HgPb2SSe2 [P3m1, no. 156]; N12 (remark: without LO-TO splitting); highest phonon wavenumber at q = 0 (without LO–TO splitting): 229 cm^-1